Computed values

- amorphous InGaZnO4, Ga atom (neighbours O at 1.82, 1.84 and 1.90 Å; nearest metal In at 3.11 Å; 1.85 Å from the defect) with the most spin in its sphere at an O vacancy (charge +1; the missing O was bonded to 2 In and 1 Ga; nearest metals Ga at 1.9 Å, In at 2.1 Å, In at 3.0 Å, Ga at 3.7 Å and Ga at 3.7 Å): HSE06 on r²SCAN geometries (remark: a learned potential made the glass; it may ionize in a larger cell; this form is never the stable one in HSE06) spin-up minus spin-down s-electron count in the atomic PAW sphere 0.107 electrons, α minus β p-electron population in the atom's PAW sphere 0.090 electrons, d contribution to the atomic spin moment inside the PAW sphere 0.008 electrons